Computed values

Crystal, Space group, System, Method, Result
potassium hexafluoropalladate(IV), P3̄m1, "substitutional Cu on the Pd site, substituted fraction x = 1/6", DFT-PBEsol, total spin magnetic moment of the cell 1.018 μB; maximum local spin moment 0.609 μB
Ag₂CuAl₄, Imm2, "(110)-oriented surface, film thickness 11.3 Å", DFT-HSE06, WF 4.3 eV